Computed values

1. monoclinic In7GaTe2Se6 in Pm, Va_{Se}⁰ center (site 3 of 6), 32-atom cell: PBEsol+D3(BJ) calculated maximum gap around the Fermi energy 0.355 eV, calculated ε(lowest unoccupied) − ε(highest occupied) 0.355 eV
2. As2Te3, free-standing 2D crystal: revTPSS calculated maximum gap around the Fermi energy 0.658 eV, calculated ε(lowest unoccupied) − ε(highest occupied) 0.658 eV